[PBEsol on r2SCAN+rVV10 geometries] freestanding (100)-oriented antipolar Pbca HfO2 thin film with a thickness of 6 cation layers, indexed with a = 10.0 Å, b = 5.2 Å, c = 5.0 Å, coverage of 1 H2O per 26 Å² on each surface (remark: not checked against measurements; sensitive to the arrangement of H): magnitude of the difference between its faces' vacuum levels = 0.00 eV